First-principles data

With r²SCAN, we obtain for BaYCuS3 in P21/m a principal component of the electric field gradient at the barium site of -4.73 ×10²¹ V/m², a Ba-site field-gradient asymmetry parameter of 0.18, a Ba NQCC (absolute value) of 27.0 MHz, a highest NQR transition frequency for Ba of 13.6 MHz, a principal component of the electric field gradient at the yttrium site of 1.89 ×10²¹ V/m² and an Y-site field-gradient asymmetry parameter of 0.76.